Simulation summary

Formula; Symmetry; System; Functional; Theoretical E_gap [eV]
ordered Hf0.375Zr0.625N; No. 187; P-6m2 ordered phase, 12% dissimilar pairs; revTPSS; 0.00